Within HSE06 on r²SCAN geometries, a Zn atom (bonded to 4 O; 3.84 Å from the defect) at an O vacancy (charge +2; the missing O was bonded to 2 In and 1 Zn; nearest metals Zn at 2.0 Å, In at 2.5 Å, In at 2.6 Å, Zn at 2.8 Å and Zn at 3.0 Å) in amorphous InGaZnO4 (cooled at 270 K/ps) (remark: such values missed their lab check; a learned potential made the glass; includes a lasting rearrangement of the glass) is found to have a QCC C_Q for Zn-67 of -29.0 MHz.